Simulation summary

formula & space group & case & functional & result \\
\hline
rhombohedral Pb$_{4}$SnS$_{2}$Se$_{3}$ & R-3m & +1% biaxial strain parallel to (0001) & CHGNet 0.3.0 (machine-learned potential) & energy relative to the unstrained cell 0.376 meV/atom; mean in-plane stress, positive in tension 0.210 GPa \\
α-NbO$_{2}$ & - & -0.5% biaxial strain parallel to (001) & DFT (r2SCAN) & energy relative to the unstrained cell 0.643 meV/atom; mean in-plane stress, positive in tension -1.765 GPa \\
tetragonal Na$_{4}$TeO$_{5}$ & I4 & +0.5% biaxial strain parallel to (110) & DFT (r2SCAN) & energy relative to the unstrained cell 0.225 meV/atom; mean in-plane stress, positive in tension 0.554 GPa \\
orthorhombic In$_{4}$SeS & Amm2 & +1.5% biaxial strain parallel to (001) & MACE-MPA-0 (machine-learned potential) & energy relative to the unstrained cell 1.347 meV/atom; mean in-plane stress, positive in tension 0.515 GPa \\
Mg2Hg6S5Se3 & P3m1 & +2.4% biaxial strain in the (11-20) plane, other dimensions held & MACE-MPA-0+D3(BJ) (machine-learned potential) & energy relative to the unstrained cell 10.17 meV/atom; mean in-plane stress, positive in tension 2.453 GPa \\
willemite-II Si$_{3}$N$_{4}$ & I-43d & +1.5% biaxial strain parallel to (001), zero out-of-plane strain & GFN1-xTB (tight binding) & energy relative to the unstrained cell 6.845 meV/atom; mean in-plane stress, positive in tension 6.803 GPa \\
K2NaTa3O9 & P-3m1 & -1.6% biaxial strain in the (0001) plane & DFT (r2SCAN) & energy relative to the unstrained cell 7.853 meV/atom; mean in-plane stress, positive in tension -6.072 GPa \\
tetragonal TiSiO$_{4}$ & I4$_{1}$/a & +3% uniaxial deformation along [110] & MACE-MPA-0 (machine-learned potential) & energy relative to the unstrained cell 6.569 meV/atom; uniaxial stress, positive in tension 7.701 GPa \\
monoclinic MnFe$_{4}$ & C2/m & +3.6% biaxial strain parallel to (001), zero out-of-plane strain & MACE-MPA-0 (machine-learned potential) & energy relative to the unstrained cell 30.77 meV/atom; mean in-plane stress, positive in tension 11.40 GPa \\
In2Ga4SeS5 & Cm & +5.4% shear strain between [010] and [100] & SevenNet-l3i5+D3(BJ) (machine-learned potential) & energy relative to the unstrained cell 2.187 meV/atom; shear stress 0.544 GPa \\
trigonal Zr$_{6}$Ge$_{2}$N & P-31m & +2% biaxial strain parallel to (11-20), zero out-of-plane strain & PET-MAD-S 1.6 (machine-learned potential) & energy relative to the unstrained cell 10.89 meV/atom; mean in-plane stress, positive in tension 3.980 GPa \\
CuCNS & P63mc & -4.5% uniaxial strain along [11-20], other dimensions held & CHGNet 0.3.0+D3(BJ) (machine-learned potential) & energy relative to the unstrained cell -7.613 meV/atom; uniaxial stress, positive in tension 0.142 GPa \\
K2NaLaF6 & I4/m & -1.5% biaxial strain in the (001) plane & DFT (r2SCAN) & energy relative to the unstrained cell 2.290 meV/atom; mean in-plane stress, positive in tension -1.074 GPa \\
rhombohedral Cd$_{2}$SSe & R-3m & under +1.5% shear between [1-100] and [11-20] & SevenNet-0 (machine-learned potential) & energy relative to the unstrained cell 0.360 meV/atom; shear stress 0.345 GPa \\
TlGaF6 & R-3 & -1.5% biaxial strain in the (0001) plane & DFT (r2SCAN) & energy relative to the unstrained cell 1.425 meV/atom; mean in-plane stress, positive in tension -0.678 GPa \\
hexagonal Sr$_{6}$Ca$_{6}$SnSi$_{5}$ & P-6 & +0.75% biaxial strain parallel to (0001) & DFT (r2SCAN) & energy relative to the unstrained cell 0.784 meV/atom; mean in-plane stress, positive in tension 0.582 GPa \\
double perovskite LiLa$_{2}$TaO$_{6}$ & - & under +2.4% shear between [100] and [010] & r2SCAN+SOC & energy relative to the unstrained cell 1.127 meV/atom; shear stress 1.165 GPa \\
InGaS3 & P61 & -1% biaxial strain in the (0001) plane & DFT (r2SCAN) & energy relative to the unstrained cell 1.187 meV/atom; mean in-plane stress, positive in tension -0.689 GPa \\
rhombohedral NiCu$_{4}$Al$_{2}$ & R-3m & +0.8% uniaxial deformation along [11-20] & SevenNet-l3i5 (machine-learned potential) & energy relative to the unstrained cell 0.242 meV/atom; uniaxial stress, positive in tension 0.751 GPa \\
In3Ga4Sb3As4 & R3m & -1% biaxial strain in the (10-10) plane & DFT (r2SCAN) & energy relative to the unstrained cell 2.071 meV/atom; mean in-plane stress, positive in tension -1.171 GPa \\
pyrite-type ZnO$_{2}$ & - & uniaxial [110] strain of +3%, laterally clamped & PET-OMat-S+D3(BJ) (machine-learned potential) & energy relative to the unstrained cell 5.817 meV/atom; uniaxial stress, positive in tension 6.134 GPa \\
inverse spinel Mg2TiO4 & Imma & +3% biaxial strain in the (010) plane & rigid-ion Morse (force field) & energy relative to the unstrained cell 17.00 meV/atom; mean in-plane stress, positive in tension 7.882 GPa \\
monoclinic Cs$_{2}$RbKCd$_{4}$P$_{4}$ & C2/m & -1% biaxial strain parallel to (010) & PET-OMat-S (machine-learned potential) & energy relative to the unstrained cell 1.074 meV/atom; mean in-plane stress, positive in tension -0.560 GPa \\
Ti3AlN & Pm-3m & +3% biaxial strain in the (111) plane, other dimensions held & PET-OMAD-S (machine-learned potential) & energy relative to the unstrained cell 24.25 meV/atom; mean in-plane stress, positive in tension 8.993 GPa \\